{"compound": "titanium disilicide", "space_group": "Fddd", "system": "diffusion of interstitial lithium, axes a < b < c", "method": "DFT (r2SCAN)", "Bader charge on Li in the most stable configuration [e]": 0.74, "Li magnetic moment in the lowest-energy configuration [μ_B]": 0.0, "relaxation volume Ω_rel of the lowest-energy state [Å³]": 12.7, "d_min(Li-Si) in the lowest-energy configuration [angstrom]": 2.04, "d_min(Li-Ti) in the lowest-energy configuration [angstrom]": 2.53}
{"compound": "sp²-bonded amorphous BN with a single Li interstitial", "system": "charge +1, mean over cells", "method": "DFT (r2SCAN)", "remark": "the glass is a bond-switching model", "Bader charge of lithium (Li) at the saddle point of the diffusion hop [e]": 0.92, "total magnetic moment at the transition state of migration [μ_B]": 0, "shortest interatomic distance to Li at the migration transition state [angstrom]": 2.18, "transition-state strain energy of the glass matrix for migration [eV]": -0.66}
{"compound": "amorphous Ru50Ta50 with one Ta atom replaced by Li", "system": "mean over sites", "method": "DFT (r2SCAN)", "remark": "a learned potential made the glass", "Li Bader charge [e]": 0.83, "Bader region volume of the Li atom [Å³]": 3.1, "μ(Li) [μ_B]": 0.0, "distance from Li to its nearest neighbor [angstrom]": 2.59}
{"compound": "interstitial Li in p-OSG (SiCOH), CH3/Si = 2/3", "system": "charge 0, mean over cells' lowest sites", "method": "DFT (r2SCAN)", "remark": "the glass is a bond-switching model", "Li Bader charge [e]": 0.30, "total spin moment of the cell [μ_B]": 1}
{"compound": "Li adatom on a free-standing 1H-MoS2 monolayer with two neighbouring V_S2 column vacancies, top and bottom S missing in each", "system": "where it lands", "method": "r2SCAN+rVV10", "Li Bader charge [e]": 0.92, "Hirshfeld-partitioned spin magnetization on Li [μ_B]": 0.00, "total spin moment of the cell [μ_B]": 1, "nearest-neighbor Li–S distance [angstrom]": 2.50, "nearest-neighbor Li–Mo distance [angstrom]": 2.95}
{"compound": "Li_i in a-C:H with 36 at.% H", "system": "charge 0, mean over cells", "method": "DFT (r2SCAN)", "remark": "the glass is a bond-switching model; charge or spin leaves the guest in some cells", "Bader charge of Li in the initial state of the migration [e]": 0.88, "net spin moment at the initial site of the migration path [μ_B]": 1, "d_min(Li–X), X = any atom, migration initial state [angstrom]": 2.06, "distortion energy of the amorphous matrix in the initial state of migration [eV]": 0.46}
{"compound": "one Li atom on free-standing monolayer 1H-WSe2 with one W vacancy", "system": "where it lands from above", "method": "r2SCAN+rVV10", "Li Bader charge [e]": 0.89, "Hirshfeld-partitioned spin magnetization on Li [μ_B]": 0.00, "total spin moment of the cell [μ_B]": 1, "nearest-neighbor Li–Se distance [angstrom]": 2.38}
{"compound": "interstitially incorporated Li in amorphous Si2N2O", "system": "charge +1, mean over cells", "method": "DFT (r2SCAN)", "remark": "a learned potential made the glass", "Bader charge of lithium (Li) at the saddle point of the diffusion hop [e]": 0.89, "total magnetic moment at the transition state of migration [μ_B]": 0, "shortest interatomic distance to Li at the migration transition state [angstrom]": 1.85, "transition-state strain energy of the glass matrix for migration [eV]": 0.56}
{"compound": "Li adatom on a free-standing 1H-MoSe2 monolayer with two neighbouring V_Se2 column vacancies, top and bottom Se missing in each", "system": "where it lands", "method": "r2SCAN+rVV10", "Li Bader charge [e]": 0.90, "Hirshfeld-partitioned spin magnetization on Li [μ_B]": 0.00, "total spin moment of the cell [μ_B]": 1, "nearest-neighbor Li–Se distance [angstrom]": 2.50, "nearest-neighbor Li–Mo distance [angstrom]": 2.92}
{"compound": "zincite (zinc oxide)", "system": "complex formed by a lithium-for-zinc substitution and a tin-for-zinc substitution (LiZn–SnZn), charge +1, atom: Li with 4 O at 1.91 to 2.07 Å, part of the defect", "method": "DFT (r2SCAN)", "QTAIM atomic charge of Li in the ground state [e]": 0.86}
{"compound": "an extra Li atom in amorphous SiOCN with 11% H", "system": "charge 0, mean over cells", "method": "DFT (r2SCAN)", "remark": "the glass is a bond-switching model; charge or spin leaves the guest in some cells", "Bader charge of lithium (Li) at the saddle point of the diffusion hop [e]": 0.91, "total magnetic moment at the transition state of migration [μ_B]": 1, "shortest interatomic distance to Li at the migration transition state [angstrom]": 1.94, "transition-state strain energy of the glass matrix for migration [eV]": 3.93}
{"compound": "one Li atom on defect-free freestanding single-layer 1T-PtS2", "system": "where it lands", "method": "r2SCAN+rVV10", "Li Bader charge [e]": 0.91, "nearest-neighbor Li–S distance [angstrom]": 2.47}
{"compound": "Cu", "space_group": "Fm-3m", "system": "cleavage through a sheet of Li on Cu sites in the (111) plane, 4.52 Li per nm² or 1 per 4 primitive cells of the plane, neutral cell, cut between atomic planes 2.06 Å apart, with Li on the relaxed surface after cleaving", "method": "DFT (r2SCAN)", "net Bader charge of lithium [e]": 0.87, "shortest Li-Cu interatomic distance [angstrom]": 2.654, "height of lithium relative to the outermost substrate atom [angstrom]": 0.81}
{"compound": "GaAs", "space_group": "F-43m", "system": "interstitial Li at the antiphase boundary on (110), after sliding sideways from the ideal structure, charge +1", "method": "r2SCAN (VASP)", "net atomic charge of Li from Bader analysis, lowest-energy site in the fault [e]": 0.9, "d_min(Li–Ga) at the minimum-energy site in the fault [angstrom]": 2.512, "net atomic charge of Li from Bader analysis, far from the fault [e]": 0.9, "shortest Li–As bond length far from the fault [angstrom]": 2.494}
{"compound": "interstitially incorporated Li in amorphous Nb2O5", "system": "charge +1, mean over cells", "method": "DFT (r2SCAN)", "remark": "a learned potential made the glass", "Bader charge of lithium (Li) at the saddle point of the diffusion hop [e]": 0.91, "total magnetic moment at the transition state of migration [μ_B]": 0, "shortest interatomic distance to Li at the migration transition state [angstrom]": 1.88, "transition-state strain energy of the glass matrix for migration [eV]": 0.68}
{"compound": "single Li atom on free-standing graphene with an O-doped divacancy (4 rim C atoms replaced by O)", "system": "where it lands", "method": "r2SCAN+rVV10", "Li Bader charge [e]": 0.91, "nearest-neighbor Li–O distance [angstrom]": 1.89}
{"compound": "one lithium atom on free-standing monolayer 1H-MoTe2 with one molybdenum vacancy", "system": "where it lands", "method": "r2SCAN+rVV10", "Li Bader charge [e]": 0.89, "Hirshfeld-partitioned spin magnetization on Li [μ_B]": 0.02, "total spin moment of the cell [μ_B]": 5, "nearest-neighbor Li–Te distance [angstrom]": 2.67}
{"compound": "one Li atom on free-standing pristine monolayer 1T-PtSe2", "system": "where it lands", "method": "r2SCAN+rVV10", "Li Bader charge [e]": 0.90, "nearest-neighbor Li–Se distance [angstrom]": 2.55, "nearest-neighbor Li–Pt distance [angstrom]": 2.78}
{"compound": "AlN", "space_group": "P63mc", "system": "cleavage through a sheet of interstitial Li in the (10-10) plane, wurtzite structure, 1.62 Li per nm² or 1 per 4 primitive cells of the plane, neutral cell, cut between atomic planes 1.79 Å apart, with Al and N outermost on both sides, with Li in the crystal before cleaving", "method": "DFT (r2SCAN)", "net Bader charge of lithium [e]": 0.83, "shortest Li-N interatomic distance [angstrom]": 1.924, "sheet-normal dilatation [angstrom]": 0.06}
{"compound": "one Li atom on free-standing monolayer InSe with one Se vacancy in the upper face", "system": "where it lands from below", "method": "r2SCAN+rVV10", "Li Bader charge [e]": 0.91, "Hirshfeld-partitioned spin magnetization on Li [μ_B]": 0.00, "total spin moment of the cell [μ_B]": 1, "nearest-neighbor Li–Se distance [angstrom]": 2.54}
{"compound": "an extra Li atom in hydrogenated amorphous silicon carbonitride (SiCN:H) with 39% H", "system": "charge 0, mean over cells' lowest sites", "method": "DFT (r2SCAN)", "remark": "the glass is a bond-switching model; charge or spin leaves the guest in some cells", "Li Bader charge [e]": 0.89, "total spin moment of the cell [μ_B]": 1}
{"compound": "titanium nitride", "space_group": "Fm-3m", "system": "lithium diffusion via vacancies, on Ti's site, paired with a vacancy of Ti", "method": "DFT (r2SCAN)", "Bader charge on Li in the most stable configuration [e]": 0.88, "Li magnetic moment in the lowest-energy configuration [μ_B]": 0.0, "relaxation volume Ω_rel of the lowest-energy state [Å³]": -5.1, "d_min(Li-N) in the lowest-energy configuration [angstrom]": 2.14}
{"compound": "tantalum disilicide", "space_group": "P6222", "system": "diffusion of interstitial lithium", "method": "DFT (r2SCAN)", "Bader charge on Li in the most stable configuration [e]": 0.75, "Li magnetic moment in the lowest-energy configuration [μ_B]": 0.0, "relaxation volume Ω_rel of the lowest-energy state [Å³]": 9.4, "d_min(Li-Si) in the lowest-energy configuration [angstrom]": 2.07, "d_min(Li-Ta) in the lowest-energy configuration [angstrom]": 2.62}
{"compound": "an extra Li atom in borosilicate glass with four B to 15 Si", "system": "charge +1, mean over cells' lowest sites", "method": "DFT (r2SCAN)", "remark": "the glass is a bond-switching model", "Li Bader charge [e]": 0.92, "total spin moment of the cell [μ_B]": 0}